Simulation summary

BEEF-vdW run on Hf3BSe3(010) surface [P21/m], slab thickness = 8.9 Å finished: density of states within about 0.2 eV of the Fermi energy = 0.330 states/eV per atom
DFT (r2SCAN) run on Rh4NiSi2 [R-3m], (10-11) surface, 10.3 Å film finished: density of states within about 0.2 eV of the Fermi energy = 0.608 states/eV per atom, spin polarisation in the vicinity of the Fermi level = -12.95 %, maximum site-projected spin moment = 0.953 μB
OFR2 run on Fe5Ga intermetallic [Cmmm] finished: density of states within about 0.2 eV of the Fermi energy = 0.690 states/eV per atom, spin polarisation in the vicinity of the Fermi level = -27.77 %, maximum site-projected spin moment = 2.497 μB
DFT (PBEsol) run on rock-salt yttrium monosulphide(001) surface, slab thickness = 13.6 Å finished: density of states within about 0.2 eV of the Fermi energy = 0.396 states/eV per atom
r²SCAN+SOC run on SrPtGa3 intermetallic [Cmcm], (100) face, slab thickness = 12.6 Å (remark: doubtful) finished: density of states within about 0.2 eV of the Fermi energy = 0.353 states/eV per atom
DFT (PBEsol) run on Mo2CrRuN4 (molybdenum chromium ruthenium nitride) [P-3m1], (10-10) face, slab thickness = 12.2 Å (remark: doubtful) finished: density of states within about 0.2 eV of the Fermi energy = 0.680 states/eV per atom, spin polarisation in the vicinity of the Fermi level = 3.45 %, maximum site-projected spin moment = 1.414 μB
DFT (r2SCAN) run on ZrPtSe2Te2 [Cm] finished: density of states within about 0.2 eV of the Fermi energy = 0.170 states/eV per atom
hybrid DFT (HSE06) run on ZrAuIn intermetallic [P-62m] finished: density of states within about 0.2 eV of the Fermi energy = 0.320 states/eV per atom
r²SCAN+SOC run on Ti2TaMo3 intermetallic [P3m1], (11-20) face, slab thickness = 4.5 Å finished: density of states within about 0.2 eV of the Fermi energy = 1.635 states/eV per atom
DFT-LDA run on BaAuNiSn2 intermetallic [P4/nmm], (100) face, slab thickness = 4.7 Å (remark: doubtful) finished: density of states within about 0.2 eV of the Fermi energy = 0.517 states/eV per atom
OFR2 run on NbMo2 intermetallic [P-3m1] finished: density of states within about 0.2 eV of the Fermi energy = 0.580 states/eV per atom
r²SCAN+SOC run on SrLa2Sn2 [P4/mbm] finished: density of states within about 0.2 eV of the Fermi energy = 0.535 states/eV per atom
HISS run on Nb4Rh [R-3m], (10-11) surface, 11.4 Å film finished: density of states within about 0.2 eV of the Fermi energy = 0.730 states/eV per atom
DFT-LDA run on BaPdP [P-6m2], (11-20) surface, 10.4 Å film finished: density of states within about 0.2 eV of the Fermi energy = 0.821 states/eV per atom
vdW-DF-cx run on aluminium (Al) [R-3m], (10-10) face, slab thickness = 10.7 Å finished: density of states within about 0.2 eV of the Fermi energy = 0.446 states/eV per atom
DFT (PBEsol) run on RuNi8 intermetallic [I4/mmm] finished: density of states within about 0.2 eV of the Fermi energy = 1.417 states/eV per atom, spin polarisation in the vicinity of the Fermi level = -35.61 %, Voigt–Reuss–Hill shear modulus = 109.1 GPa, Hill Young's modulus E_H = 283.5 GPa, C11 = 410.6 GPa, C12 = 105.4 GPa
DFT (r2SCAN) run on Nb5Sn intermetallic [Cmmm], (100) face, slab thickness = 4.6 Å finished: density of states within about 0.2 eV of the Fermi energy = 0.797 states/eV per atom
HSEsol run on PdNi4Cu4 intermetallic [I4/mmm], (001) face, slab thickness = 7.1 Å finished: density of states within about 0.2 eV of the Fermi energy = 0.242 states/eV per atom, maximum site-projected spin moment = 0.999 μB
DFT (r2SCAN) run on Ti2ZnGe3 (titanium zinc germanide), slab model of the (110) surface, ~8 Å thick, indexed on the ordered crystal's axes finished: density of states within about 0.2 eV of the Fermi energy = 0.481 states/eV per atom
DFT (r2SCAN) run on Hf3RhCo2Al3 intermetallic, slab model of the (10-10) surface, about 12 Å thick, orientation given in the ordered crystal's axes, with titanium in place of the outermost hafnium finished: density of states within about 0.2 eV of the Fermi energy = 0.719 states/eV per atom
DFT (PBEsol) run on Zr3TiVN5 (zirconium titanium vanadium nitride) [Imm2] (remark: not the ground state) finished: density of states within about 0.2 eV of the Fermi energy = 0.495 states/eV per atom, spin polarisation in the vicinity of the Fermi level = 19.97 %, maximum site-projected spin moment = 0.971 μB
rev-vdW-DF2 run on ZrOsAs [P-62m], (10-10) surface, 22.7 Å film finished: density of states within about 0.2 eV of the Fermi energy = 0.536 states/eV per atom
N12 run on Ag5Al2 intermetallic [R-3m], (10-11) face, slab thickness = 12.5 Å finished: density of states within about 0.2 eV of the Fermi energy = 0.316 states/eV per atom
DFT (PBEsol) run on PdAu4Al intermetallic [Amm2], (010) face, slab thickness = 4.0 Å (remark: doubtful) finished: density of states within about 0.2 eV of the Fermi energy = 0.477 states/eV per atom
DFT (r2SCAN) run on TiAlN (titanium aluminum nitride) [I-4m2], (100) face, slab thickness = 4.2 Å finished: density of states within about 0.2 eV of the Fermi energy = 0.749 states/eV per atom
DFT (r2SCAN) run on YCuSi (yttrium copper silicide) [P-6m2], (11-20) face, slab thickness = 16.3 Å finished: density of states within about 0.2 eV of the Fermi energy = 0.524 states/eV per atom
hybrid DFT (HSE06) run on SrLaCo [Cmcm], (100) surface, 5.9 Å film (remark: doubtful: a label or description may not fit the structure that was computed) finished: density of states within about 0.2 eV of the Fermi energy = 0.630 states/eV per atom, spin polarisation in the vicinity of the Fermi level = 2.41 %, maximum site-projected spin moment = 1.758 μB
DFT (PBEsol) run on Y2Cr2C3 (yttrium chromium carbide) [C2/m], (010) face, slab thickness = 5.0 Å finished: density of states within about 0.2 eV of the Fermi energy = 0.615 states/eV per atom
DFT (PBEsol) run on Ni5Al intermetallic [P-62m], (10-10) face, slab thickness = 14.9 Å finished: density of states within about 0.2 eV of the Fermi energy = 1.435 states/eV per atom, spin polarisation in the vicinity of the Fermi level = -52.20 %, maximum site-projected spin moment = 0.406 μB
LDA (VWN) run on thulium (Tm), slab model of the (001) surface, approximately 8 Å thick, with Y on the outermost Tm sites (remark: doubtful) finished: density of states within about 0.2 eV of the Fermi energy = 5.335 states/eV per atom, spin polarisation in the vicinity of the Fermi level = -60.52 %
r²SCAN+D3(BJ) run on TaPt2S3Se3 [Cm], sheet, 1 layer finished: density of states within about 0.2 eV of the Fermi energy = 0.362 states/eV per atom
DFT (r2SCAN) run on Ti3In intermetallic [I4/mmm], (100) face, slab thickness = 6.0 Å finished: density of states within about 0.2 eV of the Fermi energy = 1.376 states/eV per atom